DFT results

Compound	Symmetry	System	Functional	Remark	Result
half-Heusler SnCoV	-	at a temperature of 300 K	r2SCAN	-	cubic force at classical thermal amplitudes (% of harmonic) 14; Γ_4ph as a percentage of Γ_total for heat-carrying phonons 8; tunnelling contribution as a percentage of thermal conductivity 1
V2OF7	Cm, #8	-	r2SCAN+U+rVV10 and HSE06	-	elastic tensor component C11 15.8 GPa; elastic tensor component C12 5.7 GPa; elastic tensor component C13 5.2 GPa; elastic tensor component C22 33.1 GPa; elastic tensor component C23 4.7 GPa; elastic tensor component C33 11.7 GPa
CsIO3	R3m, #160	-	r2SCAN	signs depend on the cell's orientation	piezoelectric stress constant (e15) -0.47 C/m²; piezoelectric stress constant (e22) 0.16 C/m²; piezoelectric stress constant (e31) -0.34 C/m²; piezoelectric stress constant (e33) -0.60 C/m²
SrCa4O5	C2/m	holes	r2SCAN + spin-orbit coupling	-	300 K Seebeck coefficient when doped to 1e+18 carriers per cubic centimeter 653 μV/K; 300 K Seebeck coefficient when doped to 1e+19 carriers per cubic centimeter 456 μV/K; 300 K Seebeck coefficient when doped to 1e+20 carriers per cubic centimeter 267 μV/K; 300 K Seebeck coefficient when doped to 1e+21 carriers per cubic centimeter 110 μV/K
MgSrBaSb2	Cmc21, #36	at a temperature of 600 K	r2SCAN+rVV10	-	cutoff frequency for 50% of the phonon heat transport 35 1/cm; cutoff frequency for 90% of the phonon heat transport 87 1/cm
K4CdAs2	R-3m	electrons	r2SCAN + spin-orbit coupling	The undoped crystal's own electrons and holes change the coefficient by 10 μV/K or more up to 10¹⁸ per cm³ at 900 K, and the second set's often at heavier doping and lower temperature too. Those values hang on the gap, and on giving electrons and holes the same relaxation time. r2SCAN usually makes a gap too narrow. HSE06 gives these bands a gap of 1.28 eV	900 K Seebeck coefficient when doped to 1e+18 carriers per cubic centimeter -459 μV/K; 900 K Seebeck coefficient when doped to 1e+19 carriers per cubic centimeter -278 μV/K; 900 K Seebeck coefficient when doped to 1e+20 carriers per cubic centimeter -116 μV/K
CsNaTiO3	Cmcm	-	r2SCAN	-	electron–LO-phonon coupling constant αe 4.53; stabilisation energy of the electron polaron 264 meV; electron polaron mass 6.8 m0; αh 5.78; averaged LO-phonon energy ELO 56 meV
SrCu3Mn4O12	Im-3	-	r2SCAN+U	-	mean Sr on-site force constant 198 N/m; mean Cu on-site force constant 219 N/m; mean Mn on-site force constant 360 N/m; mean O on-site force constant 211 N/m